Calculated properties

Q: What does r²SCAN give for O at the Σ13 (431)[-111] symmetric tilt grain boundary in fcc Cu (substituting for Cu on the boundary plane, one solute atom per 0.98 nm²) (remark: this method missed its lab check)?
A: The segregation energy from an interstitial site in bulk Cu (negative if bound) is -1.21 eV.